DFT results

Formula, Case, Method, Remark, Result
the reaction MoHCp2* → MoCp2* + H* on Mo(110), -, optB88-vdW//rev-vdW-DF2, this method puts whole depositions too far uphill, reaction energy (each species adsorbed separately) -0.11 eV
the reaction RuO(chd)* → RuO* + chd* on Ru(0001), "chd: 1,3-cyclohexadiene", RPBE//rev-vdW-DF2, this method puts whole depositions too far uphill, reaction energy (each species adsorbed separately) 0.04 eV
amorphous SiO2 with 4.1 OH per nm², "reaction O-H* + Mo(MeCp)(CO)2(NO) → O-Mo(CO)2(NO)* + MeCpH (Mo(MeCp)(CO)2(NO) = dicarbonyl(methylcyclopentadienyl)(nitrosyl)molybdenum), 1.45 nm² cell", HSE06-D3(BJ)//r²SCAN+rVV10, not checked against measurements; one patch of a glass that a learned potential made; the slab has a lower form, reaction energy (from the separated reactants to the adsorbed products) -0.39 eV; reaction energy (from the separated reactants to the separated products) 0.55 eV; desorption energy of the gaseous product 0.94 eV